Calculated properties

a-HfO2 (6.7 OH/nm²), reaction [C7H5O2]* + Hf(NMe2)4 → NMe2* + [C7H5O2]Hf(NMe2)3* (Hf(NMe2)4 = tetrakis(dimethylamido)hafnium) at a full inhibitor layer of benzoic acid (bound by PhCOOH + OH* → C7H5O2* + H2O; 5.0 per nm²), less one molecule per cell,, surface cell area 1.19 nm² by HSE06-D3(BJ)//r²SCAN+rVV10 (remark: not checked against measurements; from a constrained structure, not a true saddle; one patch of a glass that a learned potential made) -> transition-state energy (relative to the separated reactants) 3.11 eV, activation barrier (from the adsorbed state) 3.91 eV
(2×2) oxygen-covered Ru(0001) surface (¼ ML in threefold hcp sites), reaction HfCl4 → HfCl3* + Cl* at a full inhibitor layer of aniline (bound by aniline → C6H6N* + ½ H2; 4.0 per nm²), surface cell area 1.76 nm² by optB88-vdW//r²SCAN+rVV10 (remark: not checked against measurements; an inhibitor lifts off the surface, over an unknown barrier; includes a rearrangement of the surface; the inhibitors move aside, over an unknown barrier; the top may be a constrained point on the way into the layer) -> transition-state energy (relative to the separated reactants) 0.53 eV, shift of the transition-state energy by the inhibitor (inhibited less uninhibited surface, each at its best site) 2.44 eV
clean TiN(100), reaction MoCl5 → MoCl4* + Cl* at a full inhibitor layer of CF3C2H4SH (bound by CF3C2H4SH → C3H4SF3* + ½ H2; 5.6 per nm²), less one molecule per cell,, surface cell area 1.78 nm² by optB88-vdW//r²SCAN+rVV10 (remark: not checked against measurements) -> transition-state energy (relative to the separated reactants) 0.76 eV, shift of the transition-state energy by the inhibitor (inhibited less uninhibited surface, each at its best site) 5.82 eV
bare Cu(111) slab, reaction SiH2(NEt2)2 → C8H21N2Si* + H* (by C-H scission; SiH2(NEt2)2 = bis(diethylamino)silane) at a full inhibitor layer of butanethiol (bound by BuSH → C4H9S* + ½ H2; 6.1 per nm²), less one molecule per cell,, surface cell area 1.48 nm² by rev-vdW-DF2//r²SCAN+rVV10 (remark: not checked against measurements; an unconfirmed saddle) -> transition-state energy (relative to the separated reactants) 1.99 eV, activation barrier (from the adsorbed state) 2.57 eV, shift of the transition-state energy by the inhibitor (inhibited less uninhibited surface, each at its best site) 2.21 eV
bare W(110) slab, reaction Ru(tmm)(CO)3 → C7H5O3Ru* + H* (by C-H scission; Ru(tmm)(CO)3 = tricarbonyl(trimethylenemethane)ruthenium) at a full inhibitor layer of ethanol (bound by EtOH → C2H5O* + ½ H2; 6.7 per nm²), surface cell area 1.48 nm² by r²SCAN+rVV10 (remark: not checked against measurements; the inhibitors move aside, over an unknown barrier; the top may be a constrained point on the way into the layer) -> transition-state energy (relative to the separated reactants) 2.60 eV
methylated a-SiO2 representing SiOCH, with surface densities of 2.8 nm⁻² for Si-CH3 and 1.4 nm⁻² for OH, reaction O-H* + Ru(EtCp)(dmpd) → O-Ru(EtCp)* + Hdmpd (Ru(EtCp)(dmpd) = (2,4-dimethylpentadienyl)(ethylcyclopentadienyl)ruthenium) at a full inhibitor layer of acetic acid (bound by AcOH + OH* → C2H3O2* + H2O; 0.7 per nm²), surface cell area 1.45 nm² by ωB97M-V//r²SCAN+rVV10 (remark: not checked against measurements; one patch of a glass that a learned potential made; the slab may have a lower form; the top may be a constrained point on the way into the layer) -> transition-state energy (relative to the separated reactants) 0.77 eV, shift of the transition-state energy by the inhibitor (inhibited less uninhibited surface, each at its best site) 0.34 eV